compound & theory & result \\
\hline
NiAl(110) on AlF3(01−12) (rhombohedral trifluoride structure) & r²SCAN+rVV10 & interfacial distance 2.04 Å \\
orthorhombic Ca2Sn(001)/cubic ZnS(100) heterointerface & r²SCAN+rVV10 with HSE06 band edges & barrier height for holes going from Ca2Sn to ZnS 2.51 eV; barrier height for electrons going from ZnS to Ca2Sn -0.513 eV \\
Cd(0001)/corundum-structured Al2O3(01−12) interface & r²SCAN+rVV10 with HSE06 band edges & n-type Schottky barrier height 3.55 eV \\
rhombohedral RbDyS2(10-14)/cubic BaSnO3(110) interface & r²SCAN+rVV10 & work of separation (WoS) 0.833 J/m²; shortest interfacial contact distance 2.24 Å; interface dipole (ID) -0.122 eV \\
cubic RbI(100)/olivine-type Ca2GeO4(100) interface & r²SCAN+rVV10 & work of separation (WoS) 0.523 J/m²; shortest interfacial contact distance 2.75 Å; interface dipole (ID) 1.26 eV \\
fcc Au(100)/tetragonal Nb4N5(100) interface & r²SCAN+rVV10 & work of separation (WoS) 1.95 J/m²; shortest interfacial contact distance 2.32 Å; ΔΦ (Au relative to Nb4N5) 2.01 eV \\
Cd0.8125Zn0.1875Se/MgSe0.125S0.875 heterojunction grown on InP(001) & HSE06 with spin–orbit coupling & barrier height for electrons going from Cd0.8125Zn0.1875Se to MgSe0.125S0.875 1.38 eV; barrier height for holes going from Cd0.8125Zn0.1875Se to MgSe0.125S0.875 1.21 eV; calculated Eg(Zn0.1875Cd0.8125Se) 1.46 eV; calculated Eg(MgS0.875Se0.125) 4.05 eV \\
P4/mbm Ta3B2(110) on Fm-3m TiC(100) & r²SCAN+rVV10 & work of separation (WoS) 3.98 J/m²; shortest interfacial contact distance 2.15 Å; ΔΦ (Ta3B2 relative to TiC) 0.336 eV \\